First-principles data

crystal; system; functional; remark; result
amorphous SiO2 surface with an OH density of 4.1 nm⁻²; "HfCl4 adsorbed on a full inhibitor layer of CF3COOH (bound by CF3COOH + OH* → C2O2F3* + H2O; 3.4 per nm²), less one molecule per cell,, A = 1.45 nm² per cell"; transition-state theory on ωB97M-V//r²SCAN+rVV10; "not checked against measurements; one patch of a glass that a learned potential made; the slab has a lower form; with estimated vibrations"; "molecular desorption activation energy from the local Arrhenius slope at 250 °C 1.05 eV; lg(k_des/s⁻¹), molecular desorption, T = 150 °C 5.2; lg(k_des/s⁻¹), molecular desorption, T = 250 °C 7.7; lg(k_des/s⁻¹), molecular desorption, T = 350 °C 9.3"
bare molybdenum(110); "MoO2Br2 adsorbed on a full inhibitor layer of acetylacetone (enol) (bound by Hacac → C5H7O2* + ½ H2; 3.3 per nm²), A = 1.54 nm² per cell"; transition-state theory on optB88-vdW//r²SCAN+rVV10; "not checked against measurements; it binds more strongly between the inhibitors; rates may be too high at low temperature; the adsorbed precursor is ionized, so this holds only at about one per cell; with estimated vibrations"; "molecular desorption activation energy from the local Arrhenius slope at 400 °C 0.73 eV; lg(k_des/s⁻¹), molecular desorption, T = 250 °C 9.9; lg(k_des/s⁻¹), molecular desorption, T = 400 °C 11.5; lg(k_des/s⁻¹), molecular desorption, T = 550 °C 12.5"
bare Ru(0001); "RuO4 adsorbed on a full inhibitor layer of 3-hexyne (bound by hexyne → C6H9* + ½ H2; 3.2 per nm²), 1.57 nm² cell"; transition-state theory on rev-vdW-DF2//r²SCAN+rVV10; "not checked against measurements; the adsorbed precursor is ionized, so this holds only at about one per cell; with estimated vibrations"; "molecular desorption activation energy from the local Arrhenius slope at 250 °C 0.79 eV; lg(k_des/s⁻¹), molecular desorption, T = 150 °C 6.0; lg(k_des/s⁻¹), molecular desorption, T = 250 °C 7.8; lg(k_des/s⁻¹), molecular desorption, T = 350 °C 9.0"
amorphous Si3N4 with 4.3 NH2 and 4.3 NH per nm²; 1-hexyne adsorbed, 1.16 nm² cell; transition-state theory on ωB97M-V//r²SCAN+rVV10; "not checked against measurements; one patch of a glass that a learned potential made; the slab has a lower form"; "molecular desorption activation energy from the local Arrhenius slope at 250 °C 0.73 eV; lg(k_des/s⁻¹), molecular desorption, T = 150 °C 8.5; lg(k_des/s⁻¹), molecular desorption, T = 250 °C 10.2; lg(k_des/s⁻¹), molecular desorption, T = 350 °C 11.3; lg(k_des/s⁻¹), molecular desorption, T = 450 °C 12.1"